First-principles data

La2OSeF2 (R-3m), at 600 K | r2SCAN | κph: 1.8 W/m·K | isotope-pure lattice thermal conductivity (LTC): 1.8 W/m·K | κph with boundary scattering for 100 nm grains: 1.6 W/m·K | thermal diffusivity α (lattice only): 0.83 mm²/s | volumetric specific heat at constant volume: 2.18 MJ/(m³ K) | mode-heat-capacity-weighted average anharmonic linewidth as a percentage of frequency: 6.1
rhombohedral Ba₃LaInSe₆ (R3̄c), T/K = 600 | r2SCAN+rVV10 | lattice contribution to the thermal conductivity parallel to a: 0.64 W/m·K | κL along b: 0.64 W/m·K | lattice thermal conductivity along the c axis: 0.94 W/m·K
rhombohedral Ba₃Pt₂O₉ (R3̄c), T/K = 300 | r2SCAN (remark: metallic, and in good metals electrons carry most of the heat; the lattice part leaves out scattering by electrons, so may be too high) | κph: 2.2 W/m·K | isotope-pure lattice thermal conductivity (LTC): 2.2 W/m·K | κph with boundary scattering for 100 nm grains: 1.7 W/m·K | thermal diffusivity α (lattice only): 0.93 mm²/s | volumetric specific heat at constant volume: 2.36 MJ/(m³ K) | mode-heat-capacity-weighted average anharmonic linewidth as a percentage of frequency: 1.9
rhombohedral yttrium sulfofluoride (YSF) (R3̄m), T/K = 300 | r2SCAN | κph: 6.0 W/m·K | isotope-pure lattice thermal conductivity (LTC): 6.0 W/m·K | κph with boundary scattering for 100 nm grains: 4.3 W/m·K | thermal diffusivity α (lattice only): 3.2 mm²/s | volumetric specific heat at constant volume: 1.90 MJ/(m³ K) | mode-heat-capacity-weighted average anharmonic linewidth as a percentage of frequency: 3.1
orthorhombic Ba₃In₂P₄ (Pnnm), T/K = 600 | r2SCAN+rVV10 | κph: 1.5 W/m·K | isotope-pure lattice thermal conductivity (LTC): 1.5 W/m·K | κph with boundary scattering for 100 nm grains: 1.1 W/m·K | thermal diffusivity α (lattice only): 1.1 mm²/s | volumetric specific heat at constant volume: 1.35 MJ/(m³ K) | mode-heat-capacity-weighted average anharmonic linewidth as a percentage of frequency: 3.3
monoclinic VP₂O₇ (P2₁), T/K = 300 | r2SCAN+U | lattice contribution to the thermal conductivity parallel to a: 4.5 W/m·K | κL along b: 2.5 W/m·K | lattice thermal conductivity along the c axis: 3.3 W/m·K
rhombohedral Ba₄Nb₂WO₁₂ (R3m), T/K = 600 | r2SCAN | κph: 1.5 W/m·K | isotope-pure lattice thermal conductivity (LTC): 1.5 W/m·K | κph with boundary scattering for 100 nm grains: 1.4 W/m·K | thermal diffusivity α (lattice only): 0.55 mm²/s | volumetric specific heat at constant volume: 2.71 MJ/(m³ K) | mode-heat-capacity-weighted average anharmonic linewidth as a percentage of frequency: 7.8
monoclinic MnGaTeO₆ (C2/c), T/K = 600 | r2SCAN+U | lattice contribution to the thermal conductivity parallel to a: 5.0 W/m·K | κL along b: 3.9 W/m·K | lattice thermal conductivity along the c axis: 3.3 W/m·K
monoclinic Sr₂CaAl₂P₄ (C2/m), T/K = 600 | r2SCAN | lattice contribution to the thermal conductivity parallel to a: 1.6 W/m·K | κL along b: 2.9 W/m·K | lattice thermal conductivity along the c axis: 1.3 W/m·K
orthorhombic SrGeOS (Pbcm), T/K = 300 | r2SCAN | κph: 5.3 W/m·K | isotope-pure lattice thermal conductivity (LTC): 5.3 W/m·K | κph with boundary scattering for 100 nm grains: 3.4 W/m·K | thermal diffusivity α (lattice only): 3.1 mm²/s | volumetric specific heat at constant volume: 1.69 MJ/(m³ K) | mode-heat-capacity-weighted average anharmonic linewidth as a percentage of frequency: 2.0
monoclinic Li₂MnO₃, T/K = 600 | r2SCAN+U | lattice contribution to the thermal conductivity parallel to a: 5.5 W/m·K | κL along b: 5.2 W/m·K | lattice thermal conductivity along the c axis: 3.6 W/m·K
MnSiF6 (R-3), at 300 K | r2SCAN+U | lattice contribution to the thermal conductivity parallel to a: 2.9 W/m·K | κL along b: 2.9 W/m·K | lattice thermal conductivity along the c axis: 4.0 W/m·K
Tl2SnAs2S6 (P-3), at 300 K | r2SCAN+rVV10 | lattice contribution to the thermal conductivity parallel to a: 0.83 W/m·K | κL along b: 0.83 W/m·K | lattice thermal conductivity along the c axis: 0.36 W/m·K
o-holmium manganite, T/K = 300 | r2SCAN+U | lattice contribution to the thermal conductivity parallel to a: 4.8 W/m·K | κL along b: 5.9 W/m·K | lattice thermal conductivity along the c axis: 5.3 W/m·K
CuAlSeS (Cc), at 600 K | r2SCAN | κph: 2.6 W/m·K | isotope-pure lattice thermal conductivity (LTC): 2.6 W/m·K | κph with boundary scattering for 100 nm grains: 1.5 W/m·K | thermal diffusivity α (lattice only): 1.3 mm²/s | volumetric specific heat at constant volume: 2.02 MJ/(m³ K) | mode-heat-capacity-weighted average anharmonic linewidth as a percentage of frequency: 5.6
kesterite copper magnesium tin selenide, T/K = 300 | r2SCAN | κph: 4.6 W/m·K | isotope-pure lattice thermal conductivity (LTC): 4.6 W/m·K | κph with boundary scattering for 100 nm grains: 2.0 W/m·K | thermal diffusivity α (lattice only): 2.8 mm²/s | volumetric specific heat at constant volume: 1.64 MJ/(m³ K) | mode-heat-capacity-weighted average anharmonic linewidth as a percentage of frequency: 2.4